{"compound": "product complex (PC) for the ligand exchange TaH2I3(g) + AlH3(g) → TaH3I2(g) + AlH2I(g)", "system": "in the singlet electronic state", "method": "ωB97X-D3(BJ)", "Mayer bond order for the additional inter-reactant H-Al bond": 0.43, "Σq_Hirshfeld (atoms of reactant 1) [e]": -0.03}